Q: What does HISS give for Ba3LaO4 in C2/m (-4.5% biaxial (001) strain at constant perpendicular cell length)?
A: The mean density of states in a window of roughly ±0.2 eV centred on E_F is 0.195 states/eV per atom, the strain energy per atom is 60.39 meV atom⁻¹ and the mean biaxial stress (tension positive) is -12.31 GPa.

Q: What does r2SCAN give for Ga2Te5 (digallium pentatelluride) in I4/m (remark: without LO-TO splitting)?
A: The top zone-centre optical mode is 236 cm-1.

Task: estimate the PBEsol result for InMnVBr6 in P312 (remark: without LO-TO splitting).
Answer: top zone-centre optical mode 240 cm-1

Q: What does optB86b-vdW give for Ga3AlP4 in P3m1?
A: The computed direct band gap is 1.447 eV.

Task: estimate the r²SCAN+D3(BJ)-ATM result for Mg2In2S2Se3 in P-3m1.
Answer: ΔH_f -1.1 eV per atom

Q: What does LDA give for 1T-vanadium(IV) selenide (+1.6% biaxial (0001) strain at constant perpendicular cell length)?
A: The mean density of states in a window of roughly ±0.2 eV centred on E_F is 0.781 states/eV per atom, the mean carrier speed at the Fermi energy is 2.539 10⁵ m/s, the spin polarisation near the Fermi level is 2.08 %, the maximum local spin moment is 0.483 μB, the strain energy per atom is 4.939 meV atom⁻¹ and the mean biaxial stress (tension positive) is 2.756 GPa.

Task: estimate the PBEsol result for PbGe2Si2 in R3m (constrained to the SnGe2Si2 lattice).
Answer: mean density of states in a window of roughly ±0.2 eV centred on E_F 0.086 states/eV per atom

Task: estimate the SCAN result for FeAuNi in I4mm.
Answer: magnetic moment 1.3 μB per atom

Task: estimate the r²SCAN+D3(BJ) result for delta-Sb2Te (+1% biaxial strain parallel to (0001)).
Answer: mean density of states in a window of roughly ±0.2 eV centred on E_F 0.065 states/eV per atom, strain energy per atom 1.467 meV atom⁻¹ and mean biaxial stress (tension positive) 0.761 GPa

Task: estimate the GW (G0W0@HSE06) result for double perovskite barium indium tantalate.
Answer: computed direct band gap 6.502 eV

Q: What does PBEsol give for HgSnSe in Cmme (at a pressure of 6 GPa)?
A: The volume per atom is 23 A^3/atom.

Task: estimate the r2SCAN result for CsRb2LaI6 in R3.
Answer: volume per atom 57 A^3/atom